Calculated properties

atomic Cl adsorbed on fluorinated wurtzite ZnO(0001), with 5.6 bridging F per nm², coverage 0.92 per nm² / r²SCAN+rVV10 (remark: a self-trapped state could be lower; the gap nearly closes, so it's sensitive to the cell and method; the slab has an unscreened polarization field; a bond of the surface opens) / shortest Cl-Zn bond length between adsorbate and surface 2.38 Å